First-principles data

Electrons in SrCaS2 [R-3m] was studied in r2SCAN with spin–orbit coupling, where its thermoelectric power at 600 K and a carrier density of 1e+18 cm⁻³ equals -589 μV K⁻¹, its thermoelectric power at 600 K and a carrier density of 1e+19 cm⁻³ equals -392 μV K⁻¹, its thermoelectric power at 600 K and a carrier density of 1e+20 cm⁻³ equals -202 μV K⁻¹ and its thermoelectric power at 600 K and a carrier density of 1e+21 cm⁻³ equals -63 μV K⁻¹. N-type carriers in Y2S3 (diyttrium trisulfide) [Pnma] was studied in HSE06 with spin–orbit coupling, where its thermoelectric power at 600 K and a carrier density of 1e+18 cm⁻³ equals -484 μV K⁻¹, its thermoelectric power at 600 K and a carrier density of 1e+19 cm⁻³ equals -289 μV K⁻¹ and its thermoelectric power at 600 K and a carrier density of 1e+20 cm⁻³ equals -118 μV K⁻¹. N-type carriers in Y2TiSnO7 [Imma] was studied in HSE06 with spin–orbit coupling, where its thermoelectric power at 600 K and a carrier density of 1e+18 cm⁻³ equals -678 μV K⁻¹, its thermoelectric power at 600 K and a carrier density of 1e+19 cm⁻³ equals -480 μV K⁻¹, its thermoelectric power at 600 K and a carrier density of 1e+20 cm⁻³ equals -288 μV K⁻¹ and its thermoelectric power at 600 K and a carrier density of 1e+21 cm⁻³ equals -133 μV K⁻¹. Within HSE06 with spin–orbit coupling, holes in LaOBr [P4/nmm] is found to have a thermoelectric power at 600 K and a carrier density of 1e+18 cm⁻³ of 709 μV K⁻¹, a thermoelectric power at 600 K and a carrier density of 1e+19 cm⁻³ of 511 μV K⁻¹, a thermoelectric power at 600 K and a carrier density of 1e+20 cm⁻³ of 319 μV K⁻¹ and a thermoelectric power at 600 K and a carrier density of 1e+21 cm⁻³ of 149 μV K⁻¹.